Computed values

With DFT-PBEsol, we obtain for a neutral vacant magnesium site (next to 12 Cu, 2 Mg and 2 Pd) in Cu₈PdMg₃ (#115) (24-atom cell) a mean outward shift of the defect site's first shell of neighbours of -0.017 Å and a largest shift of a host atom of 0.180 Å.
Calculations on neutral antisite arsenic on the ruthenium sublattice in RuAsP (#31) (24-atom cell) with DFT-PBEsol yield a mean outward shift of the defect site's first shell of neighbours of 0.108 Å and a largest shift of a host atom of 0.262 Å.
Calculations on neutral antisite silicon on the germanium sublattice (site 2 of 5) in Ge₅Si (#156) (24-atom cell) with DFT-PBEsol yield a mean outward shift of the defect site's first shell of neighbours of -0.036 Å and a largest shift of a host atom of 0.042 Å.
Calculations on neutral antisite aluminum on the gallium sublattice in Al₃GaN₃P (#156) (32-atom cell) with DFT-PBE yield a mean outward shift of the defect site's first shell of neighbours of -0.057 Å and a largest shift of a host atom of 0.058 Å.
Calculations on neutral antisite gallium on the arsenic sublattice (site 2 of 6) in Al₂GaIn₃As₆ (#156) (36-atom cell) with DFT (r2SCAN) yield a mean outward shift of the defect site's first shell of neighbours of 0.001 Å and a largest shift of a host atom of 0.166 Å.
Calculations on a neutral vacant gallium site in AlGa₂P₃ (#8) (30-atom cell) with DFT (r2SCAN) yield a mean outward shift of the defect site's first shell of neighbours of -0.013 Å and a largest shift of a host atom of 0.033 Å.
With DFT-PBEsol, we obtain for a neutral vacant titanium site in rutile TiO₂ (under -1% of biaxial strain in the (001) plane, 48-atom cell) a mean outward shift of the defect site's first shell of neighbours of 0.169 Å and a largest shift of a host atom of 0.400 Å.
Calculations on a neutral O vacancy (next to 1 Si and 2 Ti) in TiSiO4 (Cmmm) (24-atom cell) with DFT-PBE yield a mean outward shift of the defect site's first shell of neighbours of 0.260 Å and a largest shift of a host atom of 0.326 Å.